When titanium migration along a Σ5 [001](310) symmetric tilt grain boundary of bcc-W is calculated with r2SCAN (remark: this method missed its lab check), the ΔE_seg (reference: most stable solute site in bulk W, negative = segregation favored) is 0.08 eV.